DFT results

a C dangling bond (backed by three C, a C on a Si site of the top layer) with N in place of the C near the interface of SiO2 on the polar faces of 4H-SiC (model 4), 1.1 Å into the 4H-SiC from interface 1, the Si face, (0001), of 4H-SiC against SiO2
functional: HISS
remark: one site in one model; shallow levels aren't counted
stable charge state at the VBM of 4H-SiC: 1 e
lowest-formation-energy charge state at the 4H-SiC conduction band minimum: 0.00 e